* Sc2MgAg (P4/mmm, No. 123): r2SCAN imaginary part of the dielectric constant due to interband transitions at 0.5 eV 90, imaginary part of the dielectric constant due to interband transitions at 0.75 eV 50, imaginary part of the dielectric constant due to interband transitions at 1 eV 26, imaginary part of the dielectric constant due to interband transitions at 1.25 eV 20, imaginary part of the dielectric constant due to interband transitions at 1.5 eV 16, imaginary part of the dielectric constant due to interband transitions at 2 eV 13
* C3H3O2Br (Cmc21): r2SCAN+rVV10 energy separation ΔE to the next valence band 0.53 eV
* Bi2ZnCoO6 (R3, No. 146): r2SCAN+U absolute value of the nuclear quadrupole coupling constant of cobalt 12.8 MHz, highest NQR transition frequency for Co 2.73 MHz
* NaLa3GeS7 (P63, No. 173): r2SCAN shifted to the HSE06 gap direct-transition absorption onset at α = 1 × 10⁴ cm⁻¹ 3.39 eV, theoretical blueshift of the absorption onset from the bandgap 0.45 eV, direct-transition absorption onset at α = 10 × 10⁴ cm⁻¹ 3.59 eV, absorption coefficient at 589 nm from direct transitions 0.00 per μm, ideal PCE at 0.5 μm absorber thickness (direct transitions only) 2.0 %
* CaMg2In4 (I4/mmm, No. 139): r2SCAN ⟨q_Bader⟩(Ca) 1.37 e, ⟨q_Bader⟩(Mg) 1.43 e, ⟨q_Bader⟩(In) -1.06 e
* Ba5Rh2O9 (P321): HSE06 theoretical smallest valence-to-conduction band separation at the same k-point 1.16 eV
* C11H8IN3O2 (P-1): HSE06 theoretical smallest valence-to-conduction band separation at the same k-point 3.47 eV, theoretical band-gap energy (incl. SOC) 3.40 eV, theoretical smallest direct gap including spin–orbit coupling (SOC) 3.42 eV
* AuIn5Te8 (P-42m): r2SCAN+rVV10 me* in the ab plane 0.10 m_0, c-axis electron effective mass 0.15 m_0
* Nd2MgNi2 (P4/mbm, No. 127): r2SCAN imaginary part of the dielectric constant due to interband transitions at 0.5 eV 83, imaginary part of the dielectric constant due to interband transitions at 0.75 eV 59, imaginary part of the dielectric constant due to interband transitions at 1 eV 43, imaginary part of the dielectric constant due to interband transitions at 1.25 eV 34, imaginary part of the dielectric constant due to interband transitions at 1.5 eV 29, imaginary part of the dielectric constant due to interband transitions at 2 eV 21
* V2RhIr (Amm2, No. 38): r2SCAN cell volume per atom 13.5 Å³ per atom
* Y6C2NTe3 (C2/m): r2SCAN CIELAB lightness 65, a* value -3, b* coordinate in CIELAB colour space 10, CIELAB chroma 10
* Sr3Rh3P2 (Pnma): r2SCAN DOS at EF 0.35 per eV per atom
* Mg6Sn2N (Fm-3m, No. 225): r2SCAN Re(ε) at 633 nm 5.9, optical dielectric constant (imaginary part, 633 nm) 28
* CsAgThS3 (Cmcm, No. 63): r2SCAN+rVV10 theoretical smallest valence-to-conduction band separation at the same k-point 2.81 eV, theoretical band-gap energy (incl. SOC) 2.78 eV
* MgSc2F8 (C2/m, No. 12): r2SCAN ratio of bulk modulus to shear modulus 1.81, compressional wave velocity 6.58 km s⁻¹, vt 3.71 km s⁻¹, average speed of sound 4.13 km s⁻¹, ΘD 541 K, glass limit of κ_lat 1.5 W/(m K)
* Sr3V2S8 (R-3m, No. 166): r2SCAN conduction-band effective mass 2.30 m_0